Simulation summary

compound & symmetry & method & volume [Å³/atom] \\
\hline
Zr2AgIn & I4/mmm & r²SCAN & 21.0 \\
HfSn2 & Fddd & r²SCAN & 22.4 \\